Simulation summary

At the r²SCAN+rVV10 level, a Si atom (in C4H12NSi; bonded to 2 H and N, and to Si of the surface) of the adsorbed product of the step Si-H* + SiH2(NEt2)2 → Si-SiH2(NEt2)* + HNEt2 on Si(100)-(2×1):H with H–Si–Si–H dimers (coverage 0.85 per nm²) (remark: the product may have lower forms) shows a bond length Si-H of 1.49 Å, a bond length Si-N of 1.71 Å, a bond length Si-Si (to the surface) of 2.36 Å and a height above the adsorbate-free surface's top heavy atom of 2.1 Å.